Computed values

Compound, Symmetry, Functional, Remark, Result
GeNiO₄Zn, Cmcm, GGA-PBEsol, not the ground state, GH 55.26 GPa; Young's modulus (Voigt–Reuss–Hill average) 148.4 GPa; highest spin magnetic moment among all atomic sites 1.590 Bohr magnetons; isotropic Poisson ratio (VRH) 0.343
C₈Ge₄SiSn₃, Fmm2, PET-OMat-S (machine-learned potential), -, GH 117.5 GPa; Young's modulus (Voigt–Reuss–Hill average) 279.2 GPa; highest zone-center phonon frequency of the computed cell 751.6 cm-1; SiGeC₂–SnGeC₂ mixing energy (P-4m2 endmembers as reference) 7.799 meV/atom; isotropic Poisson ratio (VRH) 0.188; empirical-model Hv 17.74 GPa
Lu4Sc2IrO12, P1, GGA-PBEsol, -, GH 69.78 GPa; Young's modulus (Voigt–Reuss–Hill average) 182.8 GPa; highest zone-center phonon frequency of the computed cell 714.9 cm-1; highest spin magnetic moment among all atomic sites 1.265 Bohr magnetons; Sc₆IrO₁₂–Lu₆IrO₁₂ mixing energy (R-3 endmembers as reference) 4.924 meV/atom; isotropic Poisson ratio (VRH) 0.310
Fe₂PdPt, P4/mmm, EAM (force field), -, GH 56.34 GPa; Young's modulus (Voigt–Reuss–Hill average) 153.9 GPa; C11 293.4 GPa; C12 121.0 GPa; C13 173.3 GPa; C33 207.9 GPa
F₉GaSc₂, P-3m1, DFT-LDA, -, GH 44.31 GPa; Young's modulus (Voigt–Reuss–Hill average) 118.1 GPa; highest zone-center phonon frequency of the computed cell 707.7 cm-1; isotropic Poisson ratio (VRH) 0.333; vL (polycrystal) 7.534 km s⁻¹; isotropic aggregate VS 3.774 km s⁻¹
Ni₁₀TaTi, C2/m, EAM (force field), -, GH 77.90 GPa; Young's modulus (Voigt–Reuss–Hill average) 204.1 GPa; highest zone-center phonon frequency of the computed cell 354.9 cm-1; TaNi₅–TiNi₅ mixing energy (Cmmm endmembers as reference) 4.297 meV/atom; isotropic Poisson ratio (VRH) 0.310; vL (polycrystal) 5.404 km s⁻¹
GaGeMn, P4/nmm, PET-OMat-S (machine-learned potential), -, GH 52.34 GPa; Young's modulus (Voigt–Reuss–Hill average) 134.5 GPa; C11 144.1 GPa; C12 94.51 GPa; C13 62.74 GPa; C33 215.7 GPa
CoSeCl, C2/m, r2SCAN+rVV10, -, GH 22.87 GPa; Young's modulus (Voigt–Reuss–Hill average) 57.61 GPa; isotropic Poisson ratio (VRH) 0.260
Y3PtPd2In3, P-62m, MACE-MPA-0 (machine-learned potential), -, GH 35.71 GPa; Young's modulus (Voigt–Reuss–Hill average) 94.48 GPa; C11 137.9 GPa; C12 63.91 GPa; C13 75.88 GPa; C33 99.23 GPa
CdCu₄Ge₂S₄Te₄Zn, P1, MACE-MPA-0 (machine-learned potential), -, GH 18.84 GPa; Young's modulus (Voigt–Reuss–Hill average) 50.23 GPa; highest zone-center phonon frequency of the computed cell 296.4 cm-1; isotropic Poisson ratio (VRH) 0.333; vL (polycrystal) 3.791 km s⁻¹; isotropic aggregate VS 1.897 km s⁻¹
ClIZr, C2/m, rVV10, -, GH 18.64 GPa; Young's modulus (Voigt–Reuss–Hill average) 47.02 GPa; isotropic Poisson ratio (VRH) 0.261
Pb4S2SeTe, R-3m, MACE-MPA-0 (machine-learned potential), -, GH 22.00 GPa; Young's modulus (Voigt–Reuss–Hill average) 56.55 GPa; C11 71.47 GPa; C12 25.55 GPa; C13 34.54 GPa; C33 63.08 GPa